molybdenum nitride (Mo2N) (I4_1/amd, #141), Ge at an interstitial site by r²SCAN (remark: not checked against measurements; the host's order may not be its lowest; the perfect host can distort, which makes this less sure; the ideal crystal is unstable in this method; a lower, disordered structure isn't counted) -> solution energy of Ge relative to bulk Ge 4.02 eV
tungsten nitride (WN) (Pm-3m, #221), Pd-on-N substitution by optB86b-vdW on r²SCAN geometries (remark: not checked against measurements) -> Pd impurity formation energy, referenced to bulk Pd and N2 4.10 eV
interstitial Fe atom in organosilicate glass (SiCOH) with CH3:Si = 1:1, charge state +2, EF at midgap, averaged over the lowest-energy site of each cell by PBEsol on r²SCAN geometries (remark: not checked against measurements; the glass is a bond-switching model) -> solution energy relative to bulk Fe 5.20 eV, formation energy with μ_Fe set to the energy of an isolated Fe atom -0.46 eV
Ni2Al3 intermetallic (P-3m1, #164), Re-on-Al substitution, energetically preferred site among the inequivalent ones by r²SCAN (remark: not checked against measurements) -> solution energy of Re relative to bulk Re and bulk Al 2.61 eV